Compound & Space group & System & experimental value & Theory & CBM effective mass [m_0] \\
\hline
RbI & Pm-3m & on the lattice of CsI & unstrained RbI (phase not stated): electron mass 0.72 m_e (polaron mass, at 5 K or lower, cyclotron resonance) & DFT (LDA) & 0.27 \\